Computed values

bare TiN(100), reaction MoCl5 → MoCl4* + Cl* at a full inhibitor layer of acetone (bound by acetone → C3H5O* + ½ H2; 3.4 per nm²), 1.78 nm² cell; r²SCAN+rVV10 (remark: not checked against measurements); E(adsorbed products) − E(separated reactants): -3.64 eV
GaN(0001), with OH on three in four of the top Ga atoms and H2O on the rest, reaction O-H* + RuO4 → O-RuO3(OH)*, 1.05 nm² cell; optB88-vdW//r²SCAN+rVV10 (remark: not checked against measurements; other bonds change too; the polar slab has an unscreened field; the slab has a lower form); reaction energy from the separated reactants to the adsorbed products, with the surface annealed: 0.31 eV
H-terminated Si0.5Ge0.5(100)-(2×1) (one H per dimer atom), reaction Si-H* + MoCl5 → Si-MoCl4* + HCl, surface cell area 1.22 nm²; rev-vdW-DF2//r²SCAN+rVV10 (remark: r2SCAN+rVV10 missed its lab check on barriers; one random arrangement of the alloy); ΔE‡ (from the adsorbed state): 0.72 eV; ΔE‡ relative to the separated reactants: -0.07 eV
amorphous HfO2 with 6.7 OH per nm², reaction O-H* + GaMe3 → O-GaMe2* + CH4 (GaMe3 = trimethylgallium) at a full inhibitor layer of aniline (bound by aniline + OH* → C6H6N* + H2O; 4.2 per nm²), less one molecule per cell,, 1.19 nm² cell; ωB97M-V//r²SCAN+rVV10 (remark: not checked against measurements; one patch of a glass that a learned potential made); ΔE‡ relative to the separated reactants: -0.18 eV; ΔE‡ (from the adsorbed state): 0.59 eV; change in transition-state energy on inhibition, inhibited minus uninhibited, most favourable site on each surface: 0.19 eV; E(adsorbed products) − E(separated reactants): -2.12 eV; reaction energy from the separated reactants to the separated products: -1.93 eV